MACE-MPA-0+D3(BJ) (machine-learned potential) gives As incorporated on the O sublattice in α-PbO2-type SnO₂ [Pbcn] (substituted fraction x = 1/16) a substitution energy of 6.54 eV.